Computed values

the gas-phase ion-pair formation e⁻ + Ge2H4 → GeH2⁺ (as loosely held pieces) + GeH2⁻ + e⁻, parent molecule: digermene by B2GP-PLYP-D3(BJ)//ωB97X-D3(BJ) (remark: not checked against measurements) => thermochemical onset at 0 K 9.65 eV
gas-phase dissociative electron attachment e⁻ + ZnEt2 → ZnEt⁻ + C2H5 by CCSD(T)//ωB97X-D3(BJ) (remark: not checked against measurements) => thermochemical onset at 0 K 2.10 eV
electron-impact fragmentation of CH3CHFCH3 gas into the cation CH3CFCH3⁺ and the atomic anion H⁻, parent molecule: 2-fluoropropane by B2GP-PLYP-D3(BJ)//ωB97X-D3(BJ) (remark: not checked against measurements) => thermochemical onset at 0 K 10.62 eV
gas-phase dissociative ionization e⁻ + HfCpF2 → HfF2 + Cp⁺ + 2 e⁻ by PBE0-D3(BJ)//ωB97X-D3(BJ) (remark: not checked against measurements; the spin-orbit correction may lower a closed shell slightly too much) => thermochemical onset at 0 K 12.69 eV